Calculated properties

Crystal  Space group  Case  Theory  Result
MgMn2F6  P42/mnm  300 K  r2SCAN+U  wavenumber below which modes carry 50% of the heat in a polycrystal with 100 nm grains 87 cm-1; wavenumber below which modes carry 90% of the heat in a polycrystal with 100 nm grains 215 cm-1
Sr4OF6  P42/nmc  electrons  r2SCAN+SOC  Seebeck coefficient (1e+18 cm⁻³ doping, 600 K) -508 μV/K; Seebeck coefficient (1e+19 cm⁻³ doping, 600 K) -312 μV/K; Seebeck coefficient (1e+20 cm⁻³ doping, 600 K) -135 μV/K